Calculated properties

a Zr2SiGe(010) slab [P2_1/m] (thickness t = 7.7 Å) was studied in PW91, where its work function φ equals 3.32 eV.
Within PBEsol, the Se_S defect (next to 1 Mo and 2 W) in a sheet of WMoS4 (1/24 substitution) (remark: doubtful) is found to have an electron affinity (EA) of 3.99 eV.
Within PBE+D3, a sheet of InGaSeTe [R3m] (1 layer) (remark: doubtful) is found to have an electron affinity (EA) of 3.71 eV.
Within r2SCAN+rVV10, the neutral Cu_i defect in Mo2Se3Te [P3m1] (vs. pure elements, 24 atoms/cell) (remark: doubtful: it includes the strain energy of another functional's geometry) is found to have a defect formation energy of 1.68 eV.
The neutral V_W defect (site 1 of 2) in W3MoSi8 [P2/m] (vs. pure elements, 24 atoms/cell) was studied in PET-OMat-S (machine-learned potential), where its defect formation energy equals 3.58 eV.
The (001) surface of MgTa2O6 [P42/mnm] (13.8 Å film) was studied in PBE0@PBE, where its electron affinity (EA) equals 3.72 eV.
Within PET-MAD-S 1.6 (machine-learned potential), BaCa3F4Cl4 [I4mm] is found to have a bulk modulus B0 of 48 GPa.
A sheet of HfPtS4 [C2/m] (2 layers) was studied in r2SCAN+D3(BJ), where its cleavage energy equals 0.30 J/m^2.
Within revTPSS, the (0001) surface of α-quartz GeO2 [P3121] (9.5 Å film) (remark: doubtful: it includes the strain energy of another functional's geometry) is found to have a surface energy σ of 0.64 J/m^2.
a Hg2AsI(11-20) slab [R3m] (thickness t = 6.8 Å) was studied in PBE+D3, where its electron affinity (EA) equals 3.71 eV.
Within TPSS, a neutral Al vacancy (site 4 of 5) in GaAl5N6 [Cm] (36-atom cell, from the pure elements) (remark: doubtful: it includes the strain energy of another functional's geometry) is found to have a defect formation energy of 9.05 eV.
Within PBEsol, a neutral N interstitial in rhombohedral Sb [R-3m] (32-atom cell, from the pure elements) is found to have a defect formation energy of 2.09 eV.